DFT-r2SCAN predicts that Ba3YPtRuO9 in #12 has a highest phonon frequency of 803 cm-1, a mean phonon frequency of 298 cm-1, a Debye temperature of the mean phonon frequency of 572 K, a widest phonon gap of 38 cm-1, a zero point energy of 55.4 meV/atom and an isochoric specific heat at 298 K of 0.324 J/(g K).

r2SCAN+rVV10 gives SiAsTe3 in R-3 a highest phonon frequency of 511 cm-1, a mean phonon frequency of 145 cm-1, a Debye temperature of the mean phonon frequency of 278 K, a widest phonon gap of 153 cm-1, a zero point energy of 26.9 meV/atom and an isochoric specific heat at 298 K of 0.242 J/(g K).

r2SCAN+rVV10 predicts that RbSc5Te8 in C2/m has a highest phonon frequency of 274 cm-1, a highest longitudinal phonon frequency at gamma of 274 cm-1, a mean phonon frequency of 127 cm-1, a Debye temperature of the mean phonon frequency of 244 K, a widest phonon gap of 20 cm-1 and a zero point energy of 23.7 meV/atom.

r2SCAN+U predicts that CrV2MoO6 (chromium vanadium molybdenum oxide) in #146 has a highest phonon frequency of 674 cm-1, a highest longitudinal phonon frequency at gamma of 666 cm-1, a mean phonon frequency of 385 cm-1, a Debye temperature of the mean phonon frequency of 738 K, a widest phonon gap of 17 cm-1 and a zero point energy of 71.6 meV/atom.

r2SCAN+U predicts that InV(PO4)2 in C2/m has a highest phonon frequency of 1175 cm-1, a highest longitudinal phonon frequency at gamma of 1169 cm-1, a mean phonon frequency of 495 cm-1, a Debye temperature of the mean phonon frequency of 950 K, a widest phonon gap of 188 cm-1 and a zero point energy of 92.1 meV/atom.

r2SCAN+U gives ilmenite-type NiMnO3 in #148 a highest phonon frequency of 711 cm-1, a highest longitudinal phonon frequency at gamma of 687 cm-1, a mean phonon frequency of 412 cm-1, a Debye temperature of the mean phonon frequency of 791 K, a widest phonon gap of 28 cm-1 and a zero point energy of 76.7 meV/atom.

DFT-r2SCAN gives ZnGaAlSe4 (zinc gallium aluminum selenide) in #82 a highest phonon frequency of 395 cm-1, a highest longitudinal phonon frequency at gamma of 395 cm-1, a mean phonon frequency of 177 cm-1, a Debye temperature of the mean phonon frequency of 340 K, a widest phonon gap of 76 cm-1 and a zero point energy of 33.0 meV/atom.

DFT-r2SCAN predicts that Sr2ScF7 (strontium scandium fluoride) in #14 has a highest phonon frequency of 537 cm-1, a highest longitudinal phonon frequency at gamma of 537 cm-1, a mean phonon frequency of 253 cm-1, a Debye temperature of the mean phonon frequency of 486 K, a widest phonon gap of 0 cm-1 and a zero point energy of 47.1 meV/atom.

DFT-r2SCAN predicts that AgSc(SeO4)2 in C2/m has a highest phonon frequency of 964 cm-1, a highest longitudinal phonon frequency at gamma of 964 cm-1, a mean phonon frequency of 376 cm-1, a Debye temperature of the mean phonon frequency of 721 K, a widest phonon gap of 278 cm-1 and a zero point energy of 69.9 meV/atom.

DFT-r2SCAN predicts that HoCoC2 (holmium cobalt carbide) in #38 has a highest phonon frequency of 1330 cm-1, a mean phonon frequency of 404 cm-1, a Debye temperature of the mean phonon frequency of 776 K, a widest phonon gap of 653 cm-1, a zero point energy of 75.2 meV/atom and an isochoric specific heat at 298 K of 0.296 J/(g K).

DFT-r2SCAN gives Ag3SnP7 (silver tin phosphide) in #11 a highest phonon frequency of 473 cm-1, a mean phonon frequency of 233 cm-1, a Debye temperature of the mean phonon frequency of 446 K, a widest phonon gap of 40 cm-1, a zero point energy of 43.3 meV/atom and an isochoric specific heat at 298 K of 0.365 J/(g K).

DFT-r2SCAN predicts that La3InS6 (lanthanum indium sulfide) in #18 has a highest phonon frequency of 370 cm-1, a highest longitudinal phonon frequency at gamma of 370 cm-1, a mean phonon frequency of 175 cm-1, a Debye temperature of the mean phonon frequency of 335 K, a widest phonon gap of 12 cm-1 and a zero point energy of 32.5 meV/atom.